DFT results

RuAl (CsCl prototype), Σ5 (310)[001] symmetric tilt GB, Si on Al site, 1 solute atom per 0.84 nm²
functional: RPBE
remark: not checked against measurements
Rice-Wang change in the work of separation per solute atom (negative if embrittling) (solute at its most stable site on either fracture surface): 0.13 eV

wurtzite zinc(II) oxide, K substitutional on Zn, q = -1
functional: DFT-r2SCAN
remark: such values missed their lab check, which had only other elements
initial-state Zn 2p binding-energy shift from the perfect crystal (one atom 3.2 Å from the defect's centre): -0.35 eV
initial-state Zn 2p binding-energy shift from the perfect crystal (mean over 7 atoms 3.3 Å from the defect's centre, the lower in value of 2 sorts there): -0.45 eV
initial-state Zn 2p binding-energy shift from the perfect crystal (mean over 2 atoms 3.3 Å from the defect's centre, the higher in value of 2 sorts there): -0.36 eV
initial-state Zn 2p binding-energy shift from the perfect crystal (one atom 5.0 Å from the defect's centre): -0.48 eV

non-crystalline LaAlO3, reaction La-O + NH3 → La-NH2 + H-O of one molecule with one La-O bond, at one 2.37 Å bond picked for a low product, with the attacked La bonded to 6 O, and the leaving O to 4 La at angles of 96°, 115° and 138° to the bond
functional: r2SCAN+rVV10
remark: not checked against measurements; a learned potential made the glass; other bonds change too; the search is unsure in glasses with a metal
energy of the molecule beside the bond before it reacts (relative to the free gas and the empty glass): -0.92 eV

bare, unpassivated (101) surface of the anatase polymorph of TiO2, Cl atom (in Cl3MoO; bonded to Mo, and to Ti of the surface) of reacted MoOCl4 (split into Cl3MoO (on O and Ti) and Cl (on Ti)), areal coverage of 0.86 per square nanometer
functional: PBEsol ΔSCF on r2SCAN+rVV10 geometries
remark: not checked against measurements; other products may be lower
core-level Cl 2p3/2 binding-energy shift (relative to Cl bonded to Mo in gaseous MoOCl4): -1.85 eV

fluorinated bixbyite In2O3(111), with 10.1 F per nm², surface In atom (bonded to 4 F and 2 O; 1.3 Å below the surface's top heavy atom)
functional: HSE06 ΔSCF on r2SCAN+rVV10 geometries
remark: its lab check passed, but had no case like this; one of several forms of this termination; its calibration, in a metal, may not carry over
core-level In 3d5/2 binding energy (from the vacuum level, calibrated to one measured line): 451.82 eV

amorphous In-Ga-Zn oxide (In:Ga:Zn = 2:2:1), Ga atom (bonded to 4 O at 1.80 to 1.90 Å), defect-free, quenched sample 8
functional: r2SCAN with semicore states
remark: such values missed their lab check; a learned potential made the glass
quadrupole coupling C_Q of ⁷¹Ga: 23.2 MHz

Ga-Zn-O in the amorphous phase (Ga:Zn at. ratio 1:5), O atom (neighbours Zn at 1.94 Å (which has 3 O), Zn at 2.01 Å (5 O), Zn at 2.01 Å (4 O), Zn at 2.06 Å (4 O); 2.79 Å from the defect) at an O vacancy (charge +1; the missing O was bonded to 4 Zn; nearest metals Zn at 1.8 Å, Zn at 1.9 Å, Zn at 2.4 Å, Zn at 3.0 Å and Zn at 3.1 Å)
functional: LAK on r2SCAN geometries
remark: a learned potential made the glass; this form is never the stable one in HSE06
net s spin on the atom (in its PAW sphere): 0.004 electrons
net p spin on the atom (in its PAW sphere): 0.047 electrons

Al adatom on the Al-terminated D0_22 Al3Hf(101) surface, most stable bulk-truncated termination
functional: RPBE + transition-state theory with r2SCAN vibrations
remark: the same calculation in r2SCAN missed its lab check on pure metals' adatoms
log10 of the defect's own diffusion coefficient in cm²/s at 300 °C (across [010]): -3.5
log10 of the surface mass-transport diffusivity δD in cm³/s at 100 °C (across [010], stoichiometric crystal): -23.6
log10 of the surface mass-transport diffusivity δD in cm³/s at 300 °C (across [010], stoichiometric crystal): -18.5
log10 of the surface mass-transport diffusivity δD in cm³/s at 400 °C (across [010], stoichiometric crystal): -17.0

gaseous SnMe2(OH)2, name: dihydroxodimethyltin
functional: ωB97X-D3(BJ)
Sn-C distance (center to ligand): 2.113 Å
Sn-O distance (center to ligand): 1.971 Å
C-Sn-C angle: 121 degrees
smallest C-Sn-O angle: 103 degrees
largest C-Sn-O angle: 111 degrees
O-Sn-O angle: 106 degrees

dissociation of adsorbed Si2H6 into adsorbed SiH3SiH2 and H on the Ni/Si-terminated NiSi(111) surface
functional: optB88-vdW//rev-vdW-DF2
remark: the same calculation in rev-vdW-DF2 missed its lab check; no saddle was found on the path; the top lies below the separated reactants or products
energy of the proposed path's top above the adsorbed reactant: -0.05 eV
energy of the proposed path's top relative to the gas-phase reactant: -0.36 eV

tetragonal (P42/nmc) HfO2 with Al on 12.5% of the cation sites and compensating vacancies on 3.12% of the O sites, clamped to the polar phase's (111) plane at 0% biaxial strain, in its own lowest orientation, one quasi-random Hf28Al4O62 cell
functional: r2SCAN+rVV10
remark: the tetragonal cell is distorted, and is tetragonal only on average
volume per cation site: 32.94 Å³
mean in-plane stress (positive if tensile): 1.0 GPa

180° domain wall on the (10-10) plane in wurtzite Ga0.630Sc0.370N, zigzag-type IDB*, one random solid-solution snapshot, N = 216 sites
functional: r2SCAN on r2SCAN+rVV10 geometries
remark: not checked against measurements
wall energy: 188 mJ/m²
mean barrier for the wall to move one step, held flat: 305 mJ/m²

amorphous InGaZnO4 of low density (5.53 g/cm³), O atom (bonded to 1 In, 1 Ga and 1 Zn at 1.83 to 2.16 Å), defect-free, quenched sample 7
functional: HSE06 on r2SCAN geometries
remark: such values missed their lab check; a learned potential made the glass
quadrupole coupling C_Q of ¹⁷O: 4.16 MHz

quartz (silicon dioxide) (space group P3_221, trigonal), Be substitutional on Si, charge -1, spin 1/2, about C1 symmetry, nucleus: O with 2 Si at 1.62 Å, 2.66 Å from the atom with the most spin
functional: DD-PBE0 on HSE06 geometries
isotropic ¹⁷O hyperfine coupling a: -7.27 MHz
axial ¹⁷O hyperfine coupling b (A∥ = a + 2b): -1.77 MHz
quadrupole coupling eQVzz/h of ¹⁷O: -5.68 MHz
net spin on the atom (in its Voronoi cell): 0.009 electrons

distorted, bare (100) slab of cubic TaN, surface Ta atom (bonded to 5 N, and to O and C of the adsorbate; 0.6 Å below the adsorbate-free surface's top heavy atom; one of 2 alike) beside intact adsorbed Mo(CO)6, areal coverage of 0.65 per square nanometer
functional: RPBE ΔSCF on r2SCAN+rVV10 geometries
remark: its lab check passed, but had no case like this; the thin slab distorts; the surface is metastable, as it has a lower form; the slab is probably too thin, so it may be 0.4 eV off
core-level Ta 4f7/2 binding-energy shift (relative to the substrate's own line): 0.06 eV

NH2 adsorbed on Ru(0001) precovered with 0.6 cymene per nm², 1.59 nm² cell, cymene: p-cymene
functional: optB88-vdW//rev-vdW-DF2
remark: the same calculation in rev-vdW-DF2 missed its lab check on clean surfaces; the clean surface's cell may differ in width
change in adsorption energy from the clean surface (positive if weaker): 0.06 eV